r2SCAN meta-GGA predicts that BeGeN2 (P-4m2) has a mass density of 4.95 g/cm^3 and an atomization energy per atom of 5.08 eV per atom. r2SCAN meta-GGA gives KInSe2 (Pbca) a formation energy of -1.08 eV per atom.